First-principles data

formula, symmetry, case, theory, remark, substitution energy E_sub [eV]
Cu3AsS4, Pmn21, "P substituting for S (site 2 of 3), 1 in 16", DFT-r2SCAN, -, 0.91
ilmenite-type MgGeO3, #148, "In substitutional on Mg, 1/8 substitution", DFT-PBEsol, -, 4.93
Mg3BN3, P4/mmm, "Sc substituting for Mg (4-fold site), 1 in 24", DFT-PBEsol, -, -1.80
In3SbTe6, P21/m, "I substituting for Te (site 1 of 6), 1 in 24", HSE06+D3(BJ), -, -0.05
Ba2IrCuO6, #225, "Co substitutional on Cu, 1/4 substitution", DFT-PBEsol, doubtful, -1.08
Au3Al2, #62, "In substitutional on Au (next to 6 Al and 4 Au), 1/24 substitution", DFT-HSE06, -, 1.34
TiRuP, #157, "Te substitutional on P (next to 6 Ru and 3 Ti), 1/9 substitution", DFT-HSE06, -, 2.82
NbMo3S2Se6, #187, "I substitutional on Se (site 3 of 3), 1/18 substitution", rev-vdW-DF2, doubtful: it includes the strain energy of another functional's geometry, 1.46
Sn3SeTe2, P-3m1, "S substituting for Se, 1 in 4", TPSS, doubtful: it includes the strain energy of another functional's geometry, 0.19
CuBC4N4, P-43m, "Cl substituting for C, 1 in 16", SevenNet-0 (machine-learned potential), -, 2.48
CsCl-type YAl, -, "Ta substitutional on Y, 1/16 substitution", DFT-PBEsol, -, 2.07
CaMg4Pd2, #136, "Cd substitutional on Mg, 1/16 substitution", DFT-r2SCAN, -, -0.10
Zr5Si3, #162, "Sb substitutional on Si, 1/18 substitution", MS-B86bl, doubtful: it includes the strain energy of another functional's geometry, 0.24
Cu5Sb, #12, "Bi substitutional on Sb, 1/6 substitution", DFT-PBEsol, -, 0.76
BaCa3Ir, #166, "Sr substitutional on Ba, 1/7 substitution", DFT-PBEsol, -, 0.01
Ca3Ga5, P21/m, "Zn substituting for Ga (site 1 of 3), 1 in 20", N12, doubtful: it includes the strain energy of another functional's geometry, 0.54
Cu3Au-type TiPt3, -, "Mn substitutional on Pt, 1/24 substitution", DFT-r2SCAN, -, 0.31
Sc2FeCo3, R-3m, "Ti substituting for Sc, 1 in 8", DFT-r2SCAN, doubtful, 0.22
CaZrIr4Si4, #123, "Bi substitutional on Si (site 2 of 2), 1/16 substitution", TM, doubtful: it includes the strain energy of another functional's geometry, 3.12
KScIn2Br6, R3, "Pb substituting for In (site 2 of 2), 1 in 6", DFT-HSE06, doubtful: it includes the strain energy of another functional's geometry, 1.24
TaN, #109, "P substitutional on N, 1/18 substitution", DFT-r2SCAN, -, 2.97
InAsS3, #62, "Bi substitutional on As, 1/8 substitution", r2SCAN+D4, -, -1.02
UFe2P2, I4/mmm, "Nb substituting for U, 1 in 5", SevenNet-l3i5 (machine-learned potential), -, 0.74
RhSbSe, P213, "Sn substituting for Sb, 1 in 16", DFT-HSE06, doubtful: it includes the strain energy of another functional's geometry, 0.93